Compound; Space group; Method; Result
Ni2GaSeS2; P1; DFT-r2SCAN; "first-order pressure coefficient of the electronic gap -22.3 meV/GPa; theoretical change in band gap per unit volumetric strain 1.59 eV; theoretical logarithmic volume derivative of the minimum direct bandgap 0.83 eV; volume dependence of the magnetic moment, ∂ln m/∂ln V 0.99; hydrostatic bulk modulus 71.3 GPa"
HfIn3Ir2Ti2; Amm2; DFT-r2SCAN; "d_NN(Ti–Ir) 2.68 Å; d_NN(Hf–Ir) 2.75 Å; d_NN(Ir–In) 2.83 Å"